Computed values

Ga3PSb2 (space group I-4m2) by revPBE -> mean atomic volume 27.9 Å³/atom
ordered WGe0.5Si1.5 (space group Amm2), (100) biaxial strain, ε = -1.5% by PET-OMAD-S (machine-learned potential) -> mean atomic volume 13.4 Å³/atom